Computed values

(C, O)-codoped wurtzite AlN (2.08% and 2.08% of anion sites, respectively), stress-free, Al48CN46O cell, uniform polarization reversal through the layered hexagonal structure | r2SCAN meta-GGA (remark: not checked against measurements) | switching barrier Eb: 222.9 meV per formula unit | E_reversed − E_initial (dopants fixed in place): 0.0 meV per formula unit | Ps along c (ΔP/2): 129.4 μC/cm²
wurtzite-structure GaN containing 12.5 at.% beryllium and 12.5 at.% germanium relative to total cations, stress-free, one quasi-random Ga36Be6Ge6N48 cell, uniform polarization reversal through the layered hexagonal structure | r2SCAN+rVV10 (remark: not checked against measurements) | switching barrier Eb: 458.9 meV per formula unit | E_reversed − E_initial (dopants fixed in place): 0.9 meV per formula unit | Ps along c (ΔP/2): 138.2 μC/cm²
polar orthorhombic (Pca21) Hf0.75Zr0.25O2 with Si on 3.12% of the cation sites, stress-free, one quasi-random Hf23Zr8SiO64 cell, uniform polarization reversal through the tetragonal structure | HSE06 on r2SCAN+rVV10 geometries (remark: not checked against measurements; the tetragonal structure is distorted) | switching barrier Eb: 26.9 meV per formula unit
wurtzite GaN with Ca on 16.7% of the cation sites and Zr on 16.7% of the cation sites, (0001) film at +2% biaxial strain, one quasi-random Ga32Ca8Zr8N48 cell, lowest unconstrained path found for polarization reversal in 48 formula units | r2SCAN meta-GGA (remark: not checked against measurements) | switching barrier Eb: 67.4 meV per formula unit